Calculated properties

Q: What does WC give for Cs3GaP2 (space group C2/c)?
A: The effective mass of electrons is 0.33 m0.

Q: What does LAK give for SnGeSiS6 (space group Cc) (-2% biaxial strain in the (001) plane)?
A: The effective mass of electrons is 0.65 m0.

Task: estimate the LDA result for ordered Sn0.1Si0.4Ge0.5 (space group I-4) (-0.8% uniaxial strain along [001]).
Answer: effective mass of electrons 0.26 m0

Q: What does PBEsol give for Lu2ScAlO6 (space group R3)?
A: The effective mass of electrons is 0.63 m0.

Q: What does LDA give for Mg2SnSiO6 (space group R3) (+3% uniaxial strain along [0001])?
A: The effective mass of electrons is 0.36 m0.

Q: What does SCAN give for SnO (space group Cmc21)?
A: The effective mass of electrons is 0.28 m0.

Task: estimate the PBE+D3(BJ) result for HfTiBr5Cl3 (space group P1) (remark: doubtful).
Answer: effective mass of electrons 3.76 m0

Q: What does PBEsol give for a 2D sheet of HgCl2?
A: The effective mass of electrons is 0.63 m0.

Task: estimate the rev-vdW-DF2 result for ordered Ba0.5Ca0.5TiO3 (space group P4/mmm) (+4.5% shear strain between [110] and [001]).
Answer: effective mass of electrons 0.54 m0

Task: estimate the PBE result for ScN (space group P63/mmc) (+0.75% biaxial strain in the (0001) plane).
Answer: effective mass of electrons 0.37 m0

Task: estimate the PBEsol result for MgCdZn2O4 (space group Pm) (+4.5% shear strain between [100] and [010]).
Answer: effective mass of electrons 0.16 m0

Q: What does r²SCAN give for β-Mg2P2O7 (space group C2/m)?
A: The effective mass of electrons is 0.47 m0.